monoclinic InSb3S6 (P2_1/m) | HSE06+D3(BJ) | calculated E_g^dir 1.346 eV
tetragonal Al3AsSb2 (I-4m2) | PBEsol+D3 (remark: doubtful: it includes the strain energy of another functional's geometry) | ΔH_f -0.19 eV atom⁻¹
W2MoCrN4 (P-6m2), (11-20) surface, 5.6 Å film | r2SCAN+rVV10 | density of states within about 0.2 eV of the Fermi energy 0.468 states/eV per atom
cubic CmO2(110) slab (Fm-3m), t_film = 9.5 Å | DFT (PBEsol) | mean NN distance 2.267 Å | slab thickness d between the centres of the outermost atoms 7.542 Å | smallest interatomic separation 2.219 Å
tetragonal Mg2HfIn (P4/mmm), Zr_Hf, site fraction 1/8 | DFT (PBEsol) | density of states within about 0.4 eV of the Fermi energy 0.453 states/eV per atom
monoclinic MgZn3O4(010) slab (P2_1/m), t_film = 7.5 Å | DFT (PBEsol) | surface formation energy 1.78 J m⁻²
orthorhombic Ba2Sr2Zn (Fmmm) | DFT (r2SCAN) | V/N 48.7 A^3/atom
monoclinic HfNb2Sn (P2_1/m) | r2SCAN+D3(BJ)+SOC | density of states within about 0.2 eV of the Fermi energy 0.792 states/eV per atom
orthorhombic Au3SnBiSb (Cmcm) | AM05 | density of states within about 0.4 eV of the Fermi energy 0.435 states/eV per atom
monoclinic CdHg4ZnS6 (Cm), neutral Zn_i, pure-element reservoirs, 36-atom supercell | DFT (PBEsol) | E_f 1.63 eV
CoAl3 (P-3m1), (10-10) surface, 14.6 Å film | DFT (r2SCAN) | surface formation energy 0.93 J m⁻²
Hf6CuTe2 (P-62m), (10-10) surface, 6.5 Å film | hybrid DFT (HSE06) | calculated electronic band gap 0.00 eV
orthorhombic In4GaAl3Sb8 (Fmm2), neutral Al_In, pure-element reservoirs, 32-atom supercell | DFT (r2SCAN) | E_f -0.02 eV
orthorhombic copper cadmium germanium selenide (Fmm2) | BEEF-vdW | V/N 24.6 A^3/atom
triclinic InSe3 (P1) | rVV10 | minimum optical phonon frequency ω_min at the Γ point (imaginary modes negative) 32.94 cm^-1
tetragonal NaCuC2(110) slab (P4/mmm), t_film = 10.5 Å | HISS | electron affinity (EA) 3.48 eV